We ran PET-MAD-S 1.6 (machine-learned potential) on Li2Ga2Se3S in Fmm2 and found that its formation enthalpy is -0.9 eV per atom.
When Mn5GaAl4 in P4/mmm is calculated with GGA-PBEsol, the N(E) within ~0.2 eV of EF is 0.929 states/eV per atom, the spin polarisation near the Fermi level is -79.01 % and the maximum site-projected spin moment is 1.852 Bohr magnetons.
When TaVSi in P4/nmm is calculated with SevenNet-0 (machine-learned potential), the formation enthalpy is -0.6 eV per atom.
We ran TM on Sn2Te3 in R-3m (keeping the Pt2Te3 lattice) (remark: doubtful) and found that its N(E) within ~0.2 eV of EF is 0.350 states/eV per atom.
We ran DFT-LDA on TiNiPb in F-43m (keeping the TiPtPb lattice) and found that its magnetization M is 0.0 μB/atom.
When Sb2STe2 in P2/m (+2% [010] uniaxial strain) is calculated with HSE06+D3, the unit cell dimension a is 7.069 angstrom, the unit cell dimension b is 4.208 angstrom, the c-axis lattice parameter is 10.28 angstrom, the ρ is 5.862 g cm⁻³, the average distance from each atom to its closest neighbor is 2.797 angstrom and the minimum first-shell distance around Sb is 2.601 angstrom.
When MgNi5Sn in P4/mmm is calculated with BLYP, the N(E) within ~0.2 eV of EF is 1.281 states/eV per atom.
We ran HISS on CrAl in Fd-3m (+1.5% biaxial strain in the (110) plane) and found that its magnetization M is 0.0 μB/atom.
We ran CHGNet 0.3.0 (machine-learned potential) on Ti2Ru7 in Fmmm (+1.5% [001] uniaxial strain) and found that its energy difference ΔE with respect to the unstrained lattice is 1.595 meV atom⁻¹ and its uniaxial stress σ (positive in tension) is 2.292 GPa.
When Ta2NbMo3 in I4/mmm ((001) plane strained biaxially by -0.75%) is calculated with GGA-PBEsol, the volume is 16 Å³/atom.
We ran r2SCAN meta-GGA on Ta6W5Ru in Immm and found that its formation enthalpy is -0.2 eV per atom.
When Ti2Nb2CoAl7 in Imm2 is calculated with r2SCAN meta-GGA, the ρ is 4.763 g cm⁻³, the average distance from each atom to its closest neighbor is 2.715 angstrom, the unit cell dimension a is 3.917 angstrom, the unit cell dimension b is 3.928 angstrom, the c-axis lattice parameter is 23.99 angstrom and the ⟨d⟩ from the Nb site to its 12 NNs is 2.833 angstrom.